Calculated properties

At the r²SCAN on r²SCAN+rVV10 geometries level, an Al atom (in AlCl; bonded to Cl, and to 2 O of the surface) of the adsorbed product of the step O-H* + O-AlCl2* → (O)2AlCl* + HCl (earlier: AlCl3 monomer binds at O-H and loses Cl as HCl) on dimerized Si(100) (2×1) fully covered by OH/H pairs, one per dimer, with the OH groups in line along one side of the row (coverage 0.85 per nm²) (remark: the product may have lower forms) shows a Bader charge of Al (ground state) of 2.42 e, a Bader charge of Al (with the core hole, counting its charge) of 2.69 e and an adsorbate's gain of Bader electrons with the core hole (which overstates the charge transfer) of 0.47. According to ωB97M-V//ωB97X-D3(BJ), dissociative electron attachment to gas-phase InBr$_3$(CO) yielding InBr$_2$(CO)⁻ + Br (remark: not checked against measurements) has a thermochemical threshold energy at 0 K of -0.02 eV. According to HSE06 (partly with r²SCAN force constants) + T-matrix and Boltzmann transport, a barium substitutional on carbon in 3C-SiC (charge +4, no free-carrier scattering, 1e20 defects/cm³) (remark: the same calculation in r2SCAN missed its lab check on dopants that give free carriers; the defect's scattering is probably a little low; from a small supercell, whose images affect the defect strongly) has a mean phonon-defect scattering rate from the force-constant change alone (2 THz) of 0.53 ns⁻¹, a mean phonon-defect scattering rate from the force-constant change alone (3 THz) of 4.1 ns⁻¹, a mean phonon-defect scattering rate from the force-constant change alone (4 THz) of 47 ns⁻¹, a mean phonon-defect scattering rate from the force-constant change alone (6 THz) of 83 ns⁻¹, a mean phonon-defect scattering rate from the force-constant change alone (8 THz) of 180 ns⁻¹ and a mean phonon-defect scattering rate from the force-constant change alone (12 THz) of 200 ns⁻¹. According to optB86b-vdW on r²SCAN geometries, a neutral Ta vacancy in TaC in Fm-3m (rich limits set by the pure elements or spontaneous vacancies, ignoring other compounds) (remark: not checked against measurements) has a formation energy (Ta-rich) of 3.07 eV and a formation energy (C-rich) of 2.47 eV. At the r²SCAN+rVV10 level, the band of the symmetric C-H stretch of CH3 bonded to O (2 modes per cell) at the reacting site after the step O-H* + Si(nPr)(OMe)3 → O-Si(nPr)(OMe)2* + MeOH on α-cristobalite SiO$_2$(101) with a single-silanol density of 4.9 nm⁻² (1.6 nm² cell) (remark: the product may have lower forms) shows a mean length of the stretching bonds of 1.093 Å and a Cartesian force constant between the bond's two atoms (along the bond) of 29.8 eV/Å². According to r²SCAN+rVV10, the etch step (*Ge)2GeBr2 + HBr(g) → (*Ge)GeBr3 + *GeH (HBr breaking the Ge-Ge back bond; once the site has reacted with 1 Br2) on Ge(100)-(2×1), with one Br on each dimer atom (1.28 nm² cell) (remark: includes the strain of a crowded layer; one ligand starts as a bridge to another atom; other bonds change too) has a change in the cell's outward dipole (at the transition state, from the surface before the step) of 0.01 e Å, a Hirshfeld charge of the reacting Br atom (at the transition state) of -0.03 e and a Hirshfeld charge of the reacting H atom (at the transition state) of -0.03 e. According to ωB97M-V//ωB97X-D3(BJ), the gas-phase dissociative ionization e⁻ + TaMe5 → TaMe4 + CH3⁺ + 2 e⁻ (remark: not checked against measurements; a structure keeps a stray imaginary mode) has a thermochemical threshold energy at 0 K of 12.09 eV. According to r²SCAN with semicore states, a Zn atom (bonded to 5 O at 1.98 to 2.21 Å) in amorphous InGaZnO_x (In/Ga/Zn molar ratio 2/1/3) (defect-free, quenched sample 2) (remark: such values missed their lab check; a learned potential made the glass) has a quadrupole coupling C_Q of ⁶⁷Zn of 14.3 MHz. At the r²SCAN+rVV10//rev-vdW-DF2 level, the reaction N(CH3)2* + H2O* → HN(CH3)2* + OH* on W(110) (remark: not checked against measurements) shows a reaction energy (each species adsorbed separately) of -0.66 eV. According to DFT (PBEsol), the Al vacancy on fcc Al(111) (ideal cut) (remark: the same calculation in r2SCAN missed its lab check on pure metals' adatoms) has a migration barrier of 0.51 eV and an activation energy of diffusion, formation plus migration of 1.15 eV. According to scalar-relativistic r²SCAN, a two-atom system of uncharged Br and Zr in free space (lowest electronic state found, relative to the separate atoms) (remark: not checked against measurements) has an interaction energy (0.3 Å apart) of 8853.7 eV, an interaction energy (0.35 Å apart) of 5939.5 eV, an interaction energy (0.4 Å apart) of 4122.1 eV, an interaction energy (0.45 Å apart) of 2986.9 eV, an interaction energy (0.5 Å apart) of 2197.8 eV and an interaction energy (0.6 Å apart) of 1170.0 eV. According to ωB97M-V//ωB97X-D3(BJ), ion-pair production in the gas phase (e + SnH$_2$Br$_2$ → SnH$_2$Br⁺ + Br⁻ + e) (remark: not checked against measurements) has a thermochemical threshold energy at 0 K of 7.72 eV. According to r2SCAN meta-GGA, magnesium and hafnium co-doped zinc blende Al$_{0.67}$Sc$_{0.33}$N, 8.33 at.% Mg and 8.33 at.% Hf on the cation sublattice (stress-free, one quasi-random Al24Sc16Hf4Mg4N48 cell) (remark: not checked against measurements) has an energy relative to the wurtzite phase of 135.2 meV per formula unit. According to CCSD(T)//ωB97X-D3(BJ), the process LuOCl(g) + e⁻ → LuCl(g) + O⁺(g) + 2e⁻ (remark: not checked against measurements) has a thermochemical threshold energy at 0 K of 18.95 eV. At the r2SCAN meta-GGA level, Li-Hf co-doped wurtzite GaN with 4.17% Li and 8.33% Hf on the cation sites (stress-free, one quasi-random Ga42Hf4Li2N48 cell) (remark: not checked against measurements) shows an electromechanical coupling kt² of 2.6 %. At the optB88-vdW on rev-vdW-DF2 geometries level, an ordered monolayer of the phosphonic acid C6H7O3P (R-PO(OH)2 → RPO3H* + ½ H2, R = phenyl) on bare Cu(100) surface (4.51 molecules per nm², 2 per cell) (remark: this kind of calculation missed its lab check; such changes were mostly too negative; noisy by about 0.05 eV) shows a change in work function on coating of -1.72 eV. According to r²SCAN molecular dynamics, one impact of a neutral 25 eV Ne atom on pristine monoclinic HfO$_2$($\bar{1}$11) (incident along the normal, aimed at a point 0.1 Å from the highest Hf atom, on a line that passes 1.69 Å from O at the top and 0.10 Å from Hf 0.9 Å below the top, slab at 0 K, depths below the host's highest atom, negative above it) (remark: one trajectory, not a mean) has a kinetic energy of the projectile (at 0.8 fs) of 25.01 eV, a kinetic energy of the projectile (at 5 fs) of 25.00 eV, a kinetic energy of the projectile (at 9.2 fs) of 24.87 eV, a kinetic energy of the projectile (at 13.5 fs) of 23.46 eV, a kinetic energy of the projectile (at 19.2 fs) of 1.97 eV and a kinetic energy of the projectile (at 20 fs) of 0.24 eV. According to optB88-vdW//rev-vdW-DF2, AlF/NiAl(110), Al/Ni-terminated surface (0.94 nm² cell) (remark: not checked against measurements; the surface itself rearranges) has a mean adsorption energy per adsorbate (negative if bound) (12.8 per nm²) of -2.09 eV. At the r2SCAN meta-GGA level, a titanium substitutional on silicon in sinoite (Si$_2$N$_2$O) (charge 0) (remark: such values missed their lab check) shows an initial-state N 1s binding-energy shift from the perfect crystal (one atom 3.6 Å from the defect's centre) of 0.04 eV and an initial-state N 1s binding-energy shift from the perfect crystal (one atom 5.0 Å from the defect's centre) of 0.09 eV. At the r2SCAN meta-GGA level, an O atom (bonded to 1 In and 2 Ga; 2.50 Å from the defect) at interstitial H (charge +1; as a hydroxyl; nearest metals Zn at 2.2 Å, In at 2.5 Å, In at 2.6 Å, Ga at 2.6 Å and In at 2.7 Å) in amorphous InGaZnO4 (remark: such values missed their lab check; a learned potential made the glass) shows a quadrupole coupling C_Q of ¹⁷O of 4.91 MHz and a field-gradient asymmetry η of 0.25. At the LAK on r²SCAN+rVV10 geometries level, substitutionally doped 2H-MoSe$_2$ (P63/mmc, P on Se, site fraction 6.25%, N_P = 2.0×10²¹ cm⁻³) (bulk layered crystal, periodic array of neutral dopants, at the undoped r2SCAN+rVV10 lattice, no spin-orbit coupling) (remark: not checked against measurements; one dopant per cell can't show mixed charge states) shows a number of free holes per dopant of 1. According to r2SCAN meta-GGA, diffusion of the Ru self-interstitial along the Σ7 (321)[-111] symmetric tilt grain boundary in CsCl-type RuAl (remark: not checked against measurements) has a migration barrier (along [-111]) of 0.41 eV. According to CCSD(T)//ωB97X-D3(BJ), the gas-phase dissociative ionization e⁻ + InH3(PMe3) → InH2(PMe3) + H⁺ + 2 e⁻ (remark: not checked against measurements) has a thermochemical threshold energy at 0 K of 16.72 eV. At the ωB97M-V/SMD//B3LYP-D4 level, the aqueous cleavage of the Si-C bond of Si(OH)3-CH2SiH3 (a cluster model of SiC or SiCO) by water (no further explicit waters, etchant at 1 mol/L, direct path with no adduct) (remark: this method missed its lab check) shows a Gibbs energy of the reactant complex relative to the separated reactants (25 °C) of 8.7 kJ/mol, a Gibbs energy of the transition state relative to the separated reactants (Si-O forms, Si-C breaks and H transfer, 25 °C) of 205.9 kJ/mol and a Gibbs energy of the product complex relative to the separated reactants (25 °C) of -66.8 kJ/mol. According to r²SCAN ΔSCF on r²SCAN+rVV10 geometries, a C atom (bonded to 2 H, C and Al, and to Ir of the surface) of intact adsorbed AlEt3 on clean Ir(111) surface (coverage 0.98 per nm²) (remark: its lab check passed, but had no case like this; partly dissociated, with a bond stretched by over 18%) has a core-level C 1s binding energy (from the Fermi level, calibrated to one measured line) of 283.97 eV. According to B2GP-PLYP-D3(BJ)//ωB97X-D3(BJ), the gas-phase ion-pair formation e⁻ + EtC≡CEt → CH3CH2CC⁻ + C2H5⁺ + e⁻ (parent molecule: 3-hexyne) (remark: not checked against measurements) has a thermochemical threshold energy at 0 K of 10.60 eV. According to r²SCAN on r²SCAN+rVV10 geometries, intact adsorbed MgCp2 on bare alpha-Al$_2$O$_3$ (0001) (coverage 0.73 per nm²) (remark: partly dissociated, with a bond stretched by over 18%) has a shift of the vacuum level by the adsorbate (relative to the adsorbate-free surface) of 0.36 eV. According to DFT-LDA, wurtzite GaN with Be on 12.5% of the cation sites and Sn on 12.5% of the cation sites (stress-free, one quasi-random Ga36Be6Sn6N48 cell, single domain) (remark: not checked against measurements) has a piezoelectric constant e33 of 0.94 C/m², a piezoelectric constant e31 of -0.49 C/m², a piezoelectric constant e15 of -0.32 C/m² and a piezoelectric constant e31,f of a clamped film of -0.74 C/m². At the HSE06 hybrid DFT level, a nitrogen interstitial defect in cubic In$_2$O$_3$ (charge +1, spin 1, about C1 symmetry, nucleus: O with 4 In at 2.16 to 2.26 Å, 2.78 Å from the atom with the most spin) shows a net p spin on the atom (in its PAW sphere) of 0.034 electrons. According to r2SCAN meta-GGA, the 13 O atoms (those within 4 Å of the defect) at an O vacancy holding one H (charge -1; as H on metal; the missing O was bonded to 1 In and 2 Zn; nearest metals Zn at 1.8 Å, In at 2.1 Å, Zn at 2.8 Å, Zn at 2.8 Å and Zn at 3.0 Å) in amorphous InGaZnO_x (In/Ga/Zn molar ratio 1/3/6) (remark: not checked against measurements; a learned potential made the glass; it may ionize in a larger cell; metals trap two of the electrons, and in HSE06 such forms are almost never as stable as charge +1; without the cell's charged background, about 0.2 eV higher per unit of positive charge) has a mean initial-state O 1s binding-energy shift (relative to the same atoms without the defect) of -0.12 eV. At the B2GP-PLYP-D3(BJ)//ωB97X-D3(BJ) level, gaseous MoMe(CO)3 (name: tricarbonyl(methyl)molybdenum) (remark: not checked against measurements) shows a vertical ionization energy of 7.88 eV, an adiabatic ionization energy of 7.30 eV, a vertical electron affinity of 2.63 eV, an adiabatic electron affinity of 3.06 eV and an anion vertical detachment energy of 3.33 eV. At the LC-ωPBE-D3(BJ)/SMD//B3LYP-D4 level, the aqueous cleavage of the Si-C bond of Si(OH)2-CH2 in the ring Si(OH)2CH2(SiH2CH2)2 (a cluster model of SiC or SiCO) by F⁻ (3 further explicit waters, etchant at 1 mol/L, associative path) (remark: this method missed its lab check) shows a Gibbs energy of the reactant complex relative to the separated reactants (25 °C) of 28.9 kJ/mol, a Gibbs energy of the first transition state relative to the separated reactants (Si-F forms, 25 °C) of 76.5 kJ/mol, a Gibbs energy of the intermediate relative to the separated reactants (adduct, 25 °C) of 68.2 kJ/mol, a Gibbs energy of the second transition state relative to the separated reactants (Si-C breaks and H transfer, 25 °C) of 166.9 kJ/mol and a Gibbs energy of the product complex relative to the separated reactants (25 °C) of -38.2 kJ/mol.